Calculated properties

| Crystal | Symmetry | Functional | Remark | Formation enthalpy [eV/atom] |
|---|---|---|---|---|
| NaAlS2 | R-3m | DFT (PBEsol) | - | -1.0 |
| tetragonal AgIn3Au2 | P-4m2, #115 | DFT (PBEsol) | - | -0.2 |
| rhombohedral RhRbCs2F6 | R-3, #148 | SCAN+rVV10 | doubtful | -2.7 |
| La2ZnCd3 | P-6m2 | PET-OMat-S (machine-learned potential) | - | -0.4 |
| trigonal Au2HfSc2 | P-3m1, #164 | DFT (PBEsol) | - | -0.4 |
| tetragonal AuHfSc2 | P4/mmm, #123 | r2SCAN meta-GGA | - | -0.4 |
| tetragonal PtRh4 | I4/m, #87 | MACE-MPA-0 (machine-learned potential) | - | 0.0 |
| rhombohedral Pb3Sn2SeTe4 | R3m, #160 | r²SCAN+rVV10 | - | -0.4 |
| monoclinic MoPAs | C2/m, #12 | OFR2 | - | -0.4 |
| cubic AlCuPtRu | F-43m, #216 | DFT (PBEsol) | - | -0.4 |
| trigonal PtPdSr2O6 | P312, #149 | r2SCAN meta-GGA | - | -1.7 |
| tetragonal In4NAs2Sb | I-4, #82 | DFT (PBEsol) | - | 0.0 |
| tetragonal AuRh3Ta4 | I4/mmm, #139 | r2SCAN meta-GGA | - | -0.4 |
| orthorhombic ZnMgSi2O6 | I222, #23 | r2SCAN meta-GGA | - | -2.7 |
| orthorhombic MgAsTe | Pmn2_1, #31 | HSE06 hybrid DFT | doubtful: it includes the strain energy of another functional's geometry | -0.4 |
| orthorhombic MgCaSi3 | Pmn2_1, #31 | r2SCAN meta-GGA | - | -0.1 |
| tetragonal K3RbPo2 | P-4m2, #115 | r2SCAN meta-GGA | - | -1.1 |
| BaSr3SbBr5 | Imm2 | DFT (PBEsol) | - | -2.0 |
| monoclinic Sr2Ca2Mg2P2BiSb | Cm, #8 | HSE06 hybrid DFT | - | -1.1 |
| tetragonal ScFe2CrN | P4/mmm, #123 | r2SCAN meta-GGA | - | -0.1 |
| monoclinic HgMn3Te4 | Pm, #6 | SevenNet-l3i5 (machine-learned potential) | not the ground state | -0.1 |
| orthorhombic Ni2NbHf3 | Fmm2, #42 | HSE06 hybrid DFT | - | -0.2 |
| cubic Y2CaO4 | Fd-3m, #227 | SevenNet-l3i5+D3(BJ) (machine-learned potential) | - | -3.4 |
| orthorhombic Al7Cu | Fmmm, #69 | HSE06 hybrid DFT | doubtful: it includes the strain energy of another functional's geometry | 0.0 |
| cubic MoWTiTa | F-43m, #216 | HSE06 hybrid DFT | doubtful: it includes the strain energy of another functional's geometry | 0.0 |
| SrCuIn2Sn | I4mm | SevenNet-0 (machine-learned potential) | - | -0.3 |
| InGa3PSb3 | Pmm2 | HSE06 hybrid DFT | - | -0.2 |
| monoclinic HgBa2O2Cl2 | C2/m, #12 | r²SCAN+D3(BJ) | doubtful: it includes the strain energy of another functional's geometry | -2.4 |
| monoclinic Au3Rh2IrFe6 | C2/m, #12 | optB86b-vdW | doubtful: it includes the strain energy of another functional's geometry | 0.1 |
| tetragonal ZnLi2GeS4 | I-42m, #121 | r2SCAN meta-GGA | - | -1.0 |
| MoCo4Rh2Ga | P4/mmm | DFT (PBEsol) | - | -0.1 |
| PdMn7 | Fm-3m | DFT-LDA | doubtful | 0.1 |